hybrid DFT (HSE06) gives TmMoO4Cl (space group C2/m, monoclinic) (remark: 4f levels left out) a computed lowest direct bandgap of 4.10 eV.

hybrid DFT (HSE06) gives Cu3TaTe2Se2 (space group F-43m, cubic) a computed lowest direct bandgap of 2.28 eV and a bandgap calculated with spin–orbit coupling (SOC) of 1.89 eV.

hybrid DFT (HSE06) predicts that MgSiB3 (space group P-3m1, trigonal) has a computed lowest direct bandgap of 2.32 eV.

hybrid DFT (HSE06) gives TlHf9TaO21 (space group P-1, triclinic) a computed lowest direct bandgap of 3.76 eV.

hybrid DFT (HSE06) predicts that Ge2(CN2)N2 (space group Pbca, orthorhombic) has a computed lowest direct bandgap of 4.75 eV and a bandgap calculated with spin–orbit coupling (SOC) of 4.75 eV.

PBE0 gives BaSi4O9 (space group C2/m, monoclinic) a computed lowest direct bandgap of 7.49 eV, a bandgap calculated with spin–orbit coupling (SOC) of 7.39 eV, a density of 3.16 g cm⁻³ and an energy above the lowest-energy combination of other phases of 17 meV per atom.

hybrid DFT (HSE06) gives CuAl5Te4S4 (space group P1) a computed lowest direct bandgap of 2.84 eV and a bandgap calculated with spin–orbit coupling (SOC) of 2.70 eV.

hybrid DFT (HSE06) predicts that Ba2ThTiO6 (space group R-3, rhombohedral) has a computed lowest direct bandgap of 4.62 eV and a bandgap calculated with spin–orbit coupling (SOC) of 4.24 eV.